Task: estimate the r²SCAN+rVV10 result for diindium pentatelluride(II).
Answer: mean net atomic charge of In from Bader analysis 0.81 e and mean net atomic charge of Te from Bader analysis -0.32 e

Task: estimate the DFT-r2SCAN result for HfZn2Si [P4/mmm, tetragonal].
Answer: mean net atomic charge of Hf from Bader analysis 1.35 e, mean net atomic charge of Zn from Bader analysis -0.22 e and mean net atomic charge of Si from Bader analysis -0.91 e

Q: What does DFT-r2SCAN give for Ta3CP [Cmcm]?
A: The mean net atomic charge of Ta from Bader analysis is 1.25 e, the mean net atomic charge of C from Bader analysis is -2.02 e and the mean net atomic charge of P from Bader analysis is -1.73 e.

Task: estimate the DFT-r2SCAN result for Am2O2(SO4) [C2/c, monoclinic].
Answer: mean net atomic charge of Am from Bader analysis 2.14 e, mean net atomic charge of S from Bader analysis 4.08 e and mean net atomic charge of O from Bader analysis -1.39 e

Q: What does r²SCAN+rVV10 give for La8GeP3Te4 [R-3m, rhombohedral]?
A: The mean net atomic charge of La from Bader analysis is 1.60 e, the mean net atomic charge of Ge from Bader analysis is -1.90 e, the mean net atomic charge of P from Bader analysis is -1.85 e and the mean net atomic charge of Te from Bader analysis is -1.33 e.

Q: What does DFT-r2SCAN give for Sr3Zn2In [P4/mmm, tetragonal]?
A: The mean net atomic charge of Sr from Bader analysis is 1.25 e, the mean net atomic charge of Zn from Bader analysis is -1.23 e and the mean net atomic charge of In from Bader analysis is -1.30 e.

Task: estimate the DFT-r2SCAN result for Th2Co7 [R-3m].
Answer: mean net atomic charge of Th from Bader analysis 1.38 e and mean net atomic charge of Co from Bader analysis -0.39 e

Task: estimate the r²SCAN+U+rVV10 result for Zn2MnBr6 [Ibam, orthorhombic].
Answer: mean net atomic charge of Zn from Bader analysis 1.03 e, mean net atomic charge of Mn from Bader analysis 1.32 e and mean net atomic charge of Br from Bader analysis -0.56 e

Q: What does r²SCAN+rVV10 give for K4YU3S8 [R-3m, rhombohedral]?
A: The mean net atomic charge of K from Bader analysis is 0.80 e, the mean net atomic charge of Y from Bader analysis is 2.01 e, the mean net atomic charge of U from Bader analysis is 1.92 e and the mean net atomic charge of S from Bader analysis is -1.37 e.

Task: estimate the r²SCAN+rVV10 result for Cu(NH3)2Br [C2/c, monoclinic].
Answer: mean net atomic charge of Cu from Bader analysis 0.54 e, mean net atomic charge of N from Bader analysis -1.19 e, mean net atomic charge of H from Bader analysis 0.43 e and mean net atomic charge of Br from Bader analysis -0.74 e

Q: What does DFT-r2SCAN give for Fe2IrPt5 [Pbam, orthorhombic]?
A: The mean net atomic charge of Fe from Bader analysis is 1.03 e, the mean net atomic charge of Ir from Bader analysis is -0.23 e and the mean net atomic charge of Pt from Bader analysis is -0.37 e.

Task: estimate the DFT-r2SCAN result for SrPd4Bi [F-43m].
Answer: mean net atomic charge of Sr from Bader analysis 1.34 e, mean net atomic charge of Pd from Bader analysis -0.39 e and mean net atomic charge of Bi from Bader analysis 0.23 e

Q: What does DFT-r2SCAN give for Sr2Ag3Sn [Pmc21]?
A: The mean net atomic charge of Sr from Bader analysis is 1.37 e, the mean net atomic charge of Ag from Bader analysis is -0.67 e and the mean net atomic charge of Sn from Bader analysis is -0.73 e.

Q: What does DFT-r2SCAN give for NbRhGa [P63/mmc]?
A: The mean net atomic charge of Nb from Bader analysis is 0.98 e, the mean net atomic charge of Rh from Bader analysis is -1.02 e and the mean net atomic charge of Ga from Bader analysis is 0.04 e.

Q: What does r²SCAN+U give for MgCo5(P2O7)4 [P1, triclinic]?
A: The mean net atomic charge of Mg from Bader analysis is 1.79 e, the mean net atomic charge of Co from Bader analysis is 1.75 e, the mean net atomic charge of P from Bader analysis is 3.88 e and the mean net atomic charge of O from Bader analysis is -1.49 e.

Task: estimate the DFT-r2SCAN result for PrMnGe [P4/nmm, tetragonal].
Answer: mean net atomic charge of Pr from Bader analysis 1.19 e, mean net atomic charge of Mn from Bader analysis 0.43 e and mean net atomic charge of Ge from Bader analysis -1.62 e

Task: estimate the DFT-r2SCAN result for LaYRh [P2_1/c, monoclinic].
Answer: mean net atomic charge of La from Bader analysis 1.10 e, mean net atomic charge of Y from Bader analysis 1.32 e and mean net atomic charge of Rh from Bader analysis -2.43 e

Q: What does DFT-r2SCAN give for MnRu2 [C2/m, monoclinic]?
A: The mean net atomic charge of Mn from Bader analysis is 0.61 e and the mean net atomic charge of Ru from Bader analysis is -0.30 e.

Task: estimate the DFT-r2SCAN result for Y4Ir2In5 [P2/m, monoclinic].
Answer: mean net atomic charge of Y from Bader analysis 1.62 e, mean net atomic charge of Ir from Bader analysis -1.83 e and mean net atomic charge of In from Bader analysis -0.56 e

Task: estimate the DFT-r2SCAN result for Pd9InBi2 [P4/mmm, tetragonal].
Answer: mean net atomic charge of Pd from Bader analysis -0.25 e, mean net atomic charge of In from Bader analysis 0.82 e and mean net atomic charge of Bi from Bader analysis 0.70 e

Task: estimate the DFT-r2SCAN result for SrAg10Al2 [Fmmm, orthorhombic].
Answer: mean net atomic charge of Sr from Bader analysis 1.42 e, mean net atomic charge of Ag from Bader analysis -0.33 e and mean net atomic charge of Al from Bader analysis 0.93 e

Task: estimate the r²SCAN+rVV10 result for C16H12Cl4CuN2O5 [P-1, triclinic].
Answer: mean net atomic charge of N from Bader analysis -1.33 e, mean net atomic charge of H from Bader analysis 0.21 e, mean net atomic charge of Cu from Bader analysis 1.21 e, mean net atomic charge of C from Bader analysis 0.38 e, mean net atomic charge of O from Bader analysis -1.25 e and mean net atomic charge of Cl from Bader analysis -0.23 e

Task: estimate the DFT-r2SCAN result for YSiO [R-3m, rhombohedral].
Answer: mean net atomic charge of Y from Bader analysis 2.08 e, mean net atomic charge of Si from Bader analysis -0.63 e and mean net atomic charge of O from Bader analysis -1.46 e

Task: estimate the r²SCAN+rVV10 result for cubic cesium strontium chloride [Pm-3m, cubic].
Answer: mean net atomic charge of Cs from Bader analysis 0.90 e, mean net atomic charge of Sr from Bader analysis 1.61 e and mean net atomic charge of Cl from Bader analysis -0.84 e

Q: What does DFT-r2SCAN give for FeRhIr2 [P4/mmm, tetragonal]?
A: The mean net atomic charge of Fe from Bader analysis is 0.73 e, the mean net atomic charge of Rh from Bader analysis is 0.11 e and the mean net atomic charge of Ir from Bader analysis is -0.42 e.

Q: What does DFT-r2SCAN give for Zr2IrCu [Pmc2_1, orthorhombic]?
A: The mean net atomic charge of Zr from Bader analysis is 1.58 e, the mean net atomic charge of Ir from Bader analysis is -2.11 e and the mean net atomic charge of Cu from Bader analysis is -1.05 e.

Q: What does r²SCAN+rVV10 give for Hg2SnS [P21/m]?
A: The mean net atomic charge of Hg from Bader analysis is 0.00 e, the mean net atomic charge of Sn from Bader analysis is 1.02 e and the mean net atomic charge of S from Bader analysis is -1.02 e.

Q: What does DFT-r2SCAN give for MnV4S8 [F-43m, cubic]?
A: The mean net atomic charge of Mn from Bader analysis is 1.25 e, the mean net atomic charge of V from Bader analysis is 1.56 e and the mean net atomic charge of S from Bader analysis is -0.93 e.

Q: What does DFT-r2SCAN give for Ag7Au2In2 [C2/m]?
A: The mean net atomic charge of Ag from Bader analysis is -0.02 e, the mean net atomic charge of Au from Bader analysis is -0.50 e and the mean net atomic charge of In from Bader analysis is 0.55 e.

Q: What does r²SCAN+rVV10 give for AgSn2Se4 [Fd-3m, cubic]?
A: The mean net atomic charge of Ag from Bader analysis is 0.35 e, the mean net atomic charge of Sn from Bader analysis is 1.24 e and the mean net atomic charge of Se from Bader analysis is -0.71 e.

Task: estimate the r²SCAN+rVV10 result for Sr2P3 [P2_1/c, monoclinic].
Answer: mean net atomic charge of Sr from Bader analysis 1.42 e and mean net atomic charge of P from Bader analysis -0.95 e

Task: estimate the DFT-r2SCAN result for NdOBr (neodymium oxybromide) [P4/nmm, tetragonal].
Answer: mean net atomic charge of Nd from Bader analysis 2.15 e, mean net atomic charge of O from Bader analysis -1.38 e and mean net atomic charge of Br from Bader analysis -0.77 e